Computed values

1. AgAu12Al6 in R-3: r2SCAN formation energy from the elements -0.23 eV atom⁻¹
2. AlTe$_{8}$Ti$_{4}$ in F-43m, #216: r2SCAN+rVV10 formation energy from the elements -0.79 eV atom⁻¹